compound; symmetry; theory; result
Hf2TaInC2; P63/mmc; r2SCAN; ΔHf -0.82 eV atom⁻¹
YNiPb; No. 62; r2SCAN; Fermi-level density of states g(EF) in the presence of SOC 0.50 per eV per atom
RbKSeO₃; No. 164; r2SCAN; "electron mass m* in the basal (ab) plane 1.4 mₑ; electron mass parallel to the c-axis 2.2 mₑ"
Y3PdCu2; P4/mmm; r2SCAN; "spectral reflectance R(λ) at 450 nm 30 %; spectral reflectance R(λ) at 550 nm 43 %; spectral reflectance R(λ) at 633 nm 53 %; spectral reflectance R(λ) at 650 nm 57 %"
Ba₂CuAgP₂; No. 187; r2SCAN+rVV10; "real part of the dielectric function at 633 nm 17; absorptive part ε2 of the complex permittivity for 633 nm light 12"
LaPd₂GeP; No. 107; r2SCAN; "shear modulus of elasticity 54.0 GPa; modulus of elasticity in tension 141 GPa; ν 0.31; ρ 8.16 g/cc; bulk modulus 122 GPa; elastic anisotropy (universal index) 0.23"
GdCuIn; No. 189; r2SCAN; bulk modulus B 80 GPa
Cu₆Zn₃Al; No. 11; r2SCAN; "average Bader charge of Cu -0.33 e; average Bader charge of Zn 0.17 e; average Bader charge of Al 1.50 e"
YAu₅; No. 189; r2SCAN; density of states at the Fermi level 0.46 per eV per atom
PdCu₅Al₆; No. 65; r2SCAN; "intraband plasma frequency 5.31 eV; square root of the mean-square Fermi velocity 8.41 ×10⁵ m/s; ρλ 16.2 ×10⁻¹⁶ Ω m²; lowest Drude plasma frequency 4.97 eV; maximum plasma frequency 5.53 eV; best-axis ρλ 14.6 ×10⁻¹⁶ Ω m²"
Y₈SiTe₃Se₃; No. 166; r2SCAN+rVV10; "small-sphere absorption in water over the 400–700 nm range 25 μm²/μm³; small-sphere absorption in water over the 700–1350 nm range 12 μm²/μm³"
Mg₄AuSn₃; No. 123; r2SCAN; "average Bader charge of Mg 1.51 e; average Bader charge of Au -2.03 e; average Bader charge of Sn -1.34 e"